Calculated properties

formula & space group & case & method & result \\
\hline
the reaction MoO2F2* → MoOF2* + O* on Mo(110) precovered with 14.3 Al per nm² & - & 1.12 nm² cell & rev-vdW-DF2 & stretched Mo-O bond length in the TS geometry (bond breaking) 3.12 Å; modulus of the imaginary harmonic frequency of the transition structure on a rigid slab 90 1/cm; q$_{Bader}$(ads) at the TS -4.00 e; zero-point vibrational energy correction to the forward reaction barrier -0.01 eV \\
InAl3As4 & P-43m & Ga on In's site, an ordered alloy & DFT-HSE06 & distance between Ga and its nearest neighbor As in the 0 charge state 2.47 Å; Ga displacement from the ideal lattice site, charge state 0 0.00 Å \\